Calculated properties

gas-phase DI process e⁻ + ZnCl2(PH3) → 2e⁻ + ZnCl2⁺ + PH3 by r2SCAN-D4//ωB97X-D3(BJ) (remark: not checked against measurements) => thermochemical threshold E_th(0 K) 11.71 eV
Br⁻ formation via the gas-phase ion-pair process VBr + e → Br⁻ + V⁺ + e by PBE0-D3(BJ)//ωB97X-D3(BJ) (remark: not checked against measurements) => thermochemical threshold E_th(0 K) 7.20 eV
the gas-phase dissociative ionization e⁻ + PF4 → PF3⁺ + F + 2 e⁻ by ωB97M-V//ωB97X-D3(BJ) (remark: not checked against measurements) => thermochemical threshold E_th(0 K) 13.70 eV
dissociative ionization of gas-phase FeH2(CO)2 by electron impact to give FeH(CO)2⁺ + H + 2e⁻ by CCSD(T)//ωB97X-D3(BJ) (remark: not checked against measurements; some of this molecule's thresholds have a large triples correction; a ground state's spin is unsure; a structure keeps a stray imaginary mode) => thermochemical threshold E_th(0 K) 9.91 eV
H⁻ formation from (CF3)2C=CH2 by gas-phase DEA with (CF3)2CCH as the neutral co-product, parent molecule: hexafluoroisobutene by PBE0-D3(BJ)//ωB97X-D3(BJ) (remark: not checked against measurements) => thermochemical threshold E_th(0 K) 4.13 eV
gas-phase dissociative ionization e⁻ + nBuOH → nPr + CH2OH⁺ + 2 e⁻, parent molecule: 1-butanol by r2SCAN-D4//ωB97X-D3(BJ) => thermochemical threshold E_th(0 K) 10.98 eV
gas-phase dissociative ionization e⁻ + ZrH(NHMe)3 → Zr(NHMe)3⁺ + H + 2 e⁻ by r2SCAN-D4//ωB97X-D3(BJ) (remark: not checked against measurements) => thermochemical threshold E_th(0 K) 8.41 eV
the gas-phase dissociative electron attachment e⁻ + BCl(OH) → BCl⁻ + OH by r2SCAN-D4//ωB97X-D3(BJ) (remark: not checked against measurements) => thermochemical threshold E_th(0 K) 4.72 eV
GeBr2⁻ + Cl dissociation channel of electron attachment to an isolated GeClBr2 molecule by B2GP-PLYP-D3(BJ)//ωB97X-D3(BJ) (remark: not checked against measurements) => thermochemical threshold E_th(0 K) 0.41 eV
electron-impact fragmentation of SrBr2 gas into the cation SrBr⁺ and the atomic anion Br⁻ by CCSD(T)//ωB97X-D3(BJ) (remark: not checked against measurements) => thermochemical threshold E_th(0 K) 6.65 eV
dissociative electron attachment to gas-phase HfCl2(OH) yielding Cl⁻ and HfCl(OH) by r2SCAN-D4//ωB97X-D3(BJ) (remark: not checked against measurements; the spin-orbit correction may lower a closed shell slightly too much) => thermochemical threshold E_th(0 K) 1.86 eV
the gas-phase ion-pair formation e⁻ + GeF4(SMe2) → GeF3(SMe2)⁺ + F⁻ + e⁻ by r2SCAN-D4//ωB97X-D3(BJ) (remark: not checked against measurements) => thermochemical threshold E_th(0 K) 8.54 eV
gas-phase dissociative ionization e⁻ + Nb(OMe) → Nb + OCH3⁺ (rearranged) + 2 e⁻ by ωB97M-V//ωB97X-D3(BJ) (remark: not checked against measurements) => thermochemical threshold E_th(0 K) 11.31 eV
gas-phase dissociative electron attachment e⁻ + BMe2Cl → BMeCl⁻ + CH3 by r2SCAN-D4//ωB97X-D3(BJ) (remark: not checked against measurements) => thermochemical threshold E_th(0 K) 3.76 eV
dissociative electron attachment to gas-phase RuCl(OH) yielding Cl⁻ and Ru(OH) by CCSD(T)//ωB97X-D3(BJ) (remark: not checked against measurements) => thermochemical threshold E_th(0 K) 0.79 eV
the gas-phase ion-pair formation e⁻ + ZnMe2(NCMe) → ZnMe(NCMe)⁺ + CH3⁻ + e⁻, NCMe: acetonitrile by B2GP-PLYP-D3(BJ)//ωB97X-D3(BJ) (remark: not checked against measurements) => thermochemical threshold E_th(0 K) 7.88 eV
ionizing electron collision that splits a free CdH molecule to give H + Cd⁺ + 2e by r2SCAN-D4//ωB97X-D3(BJ) (remark: not checked against measurements) => thermochemical threshold E_th(0 K) 9.77 eV
gas-phase ion-pair formation e⁻ + TaO(OMe)2 → Ta(OMe)2⁺ + O⁻ + e⁻ by CCSD(T)//ωB97X-D3(BJ) (remark: not checked against measurements; a ground state's spin is unsure) => thermochemical threshold E_th(0 K) 12.97 eV
the gas-phase dissociative ionization e⁻ + ZrCl3(StBu) → ZrCl2(StBu) + Cl⁺ + 2 e⁻ by ωB97M-V//ωB97X-D3(BJ) (remark: not checked against measurements) => thermochemical threshold E_th(0 K) 17.94 eV
gas-phase dissociative electron attachment e⁻ + GaMe2(OSiH3) → GaMe(OSiH3)⁻ + CH3 by PBE0-D3(BJ)//ωB97X-D3(BJ) (remark: not checked against measurements) => thermochemical threshold E_th(0 K) 1.47 eV
dissociative ionization of gas-phase VI2 by electron impact to give VI⁺ + I + 2e⁻ by PBE0-D3(BJ)//ωB97X-D3(BJ) (remark: not checked against measurements; includes a large, rough spin-orbit shift) => thermochemical threshold E_th(0 K) 10.55 eV
the gas-phase dissociative ionization e⁻ + ZnMe(iBu) → ZnMe + iBu⁺ (rearranged) + 2 e⁻ by PBE0-D3(BJ)//ωB97X-D3(BJ) (remark: not checked against measurements) => thermochemical threshold E_th(0 K) 9.29 eV
gas-phase ion-pair formation e⁻ + AsH2Et → AsH2⁻ + C2H5⁺ + e⁻ by r2SCAN-D4//ωB97X-D3(BJ) (remark: not checked against measurements) => thermochemical threshold E_th(0 K) 9.46 eV
dissociative ionization of gas-phase Sn(O)H by electron impact to give SnO⁺ + H + 2e⁻ by CCSD(T)//ωB97X-D3(BJ) (remark: not checked against measurements) => thermochemical threshold E_th(0 K) 10.38 eV
dissociative electron attachment to gas-phase MoCl2Br yielding Br⁻ and MoCl2 by B2GP-PLYP-D3(BJ)//ωB97X-D3(BJ) (remark: not checked against measurements) => thermochemical threshold E_th(0 K) 0.19 eV
the gas-phase dissociative ionization e⁻ + ZrOBr → ZrBr + O⁺ + 2 e⁻ by B2GP-PLYP-D3(BJ)//ωB97X-D3(BJ) (remark: not checked against measurements; a ground state's spin is unsure) => thermochemical threshold E_th(0 K) 21.70 eV
dissociative electron attachment to gas-phase IrHCl2 yielding H⁻ and IrCl2 by B2GP-PLYP-D3(BJ)//ωB97X-D3(BJ) (remark: not checked against measurements) => thermochemical threshold E_th(0 K) 2.18 eV
electron-impact fragmentation of GeF(NH2)3 gas into the cation Ge(NH2)3⁺ and the atomic anion F⁻ by B2GP-PLYP-D3(BJ)//ωB97X-D3(BJ) (remark: not checked against measurements) => thermochemical threshold E_th(0 K) 8.27 eV
gas-phase dissociative electron attachment e⁻ + LaCl2(NHMe) → LaCl2 + NHMe⁻ by r2SCAN-D4//ωB97X-D3(BJ) (remark: not checked against measurements) => thermochemical threshold E_th(0 K) 3.44 eV
gas-phase ion-pair formation e⁻ + P(OEt)2 → P(OEt)⁻ + OEt⁺ (rearranged) + e⁻ by r2SCAN-D4//ωB97X-D3(BJ) (remark: not checked against measurements) => thermochemical threshold E_th(0 K) 9.18 eV
gas-phase dissociative ionization e⁻ + As(OMe)3 → As(OMe)2⁺ + OCH3 + 2 e⁻ by B2GP-PLYP-D3(BJ)//ωB97X-D3(BJ) (remark: not checked against measurements) => thermochemical threshold E_th(0 K) 10.17 eV
gas-phase dissociative ionization e⁻ + InMe(NEt2) → InMe + NEt2⁺ (rearranged) + 2 e⁻ by ωB97M-V//ωB97X-D3(BJ) (remark: not checked against measurements) => thermochemical threshold E_th(0 K) 6.11 eV